Calculated properties

## InGaZnO4 (amorphous), O atom (bonded to 1 In, 1 Ga and 2 Zn; 3.44 Å from the defect) at an O vacancy holding one H (charge -1; as H on metal; the missing O was bonded to 1 In, 1 Ga and 1 Zn; nearest metals Ga at 1.8 Å, Zn at 2.1 Å, In at 2.6 Å, Zn at 2.7 Å and Zn at 3.3 Å)
r²SCAN results
remark: not checked against measurements; a learned potential made the glass; it may ionize in a larger cell; metals trap two of the electrons, and in HSE06 such forms are almost never as stable as charge +1; includes a lasting rearrangement of the glass; without the cell's charged background, about 0.2 eV higher per unit of positive charge; with the core hole its sign may differ
initial-state O 1s binding-energy shift (relative to its element's mean in the defect-free film): 0.24 eV
initial-state O 1s binding-energy shift (relative to the same atom without the defect): -0.02 eV